Simulation summary

## Cl-precovered Ru(0001) (6.9 Cl per nm²) with adsorbed HCl, 1.02 nm² cell
rev-vdW-DF2 results
remark: an adsorbed state may be short-lived
Cl–H bond length in the adsorbate: 1.31 Å

## HCl adsorbed on Si-terminated CoSi2(111) precovered with 5.4 SiCl per nm², 1.12 nm² cell
rev-vdW-DF2 results
Cl–H bond length in the adsorbate: 1.32 Å

## HCl on Si-terminated C54-TiSi2(111)
rev-vdW-DF2 results
Cl–H bond length in the adsorbate: 1.31 Å

## HCl adsorbed on the Ni/Si termination of NiSi(111)
rev-vdW-DF2 results
Cl–H bond length in the adsorbate: 1.32 Å

## HCl on the Si-terminated (10-12) surface of NbSi2
rev-vdW-DF2 results
Cl–H bond length in the adsorbate: 1.31 Å

## HCl adsorbed on the O-precovered (14.5 nm⁻²), Si-terminated (112) surface of tetragonal MoSi2, 1.24 nm² cell
rev-vdW-DF2 results
remark: the surface itself rearranges; the layer has a lower arrangement that the search missed; may include a further rebuilding of the surface
Cl–H bond length in the adsorbate: 1.30 Å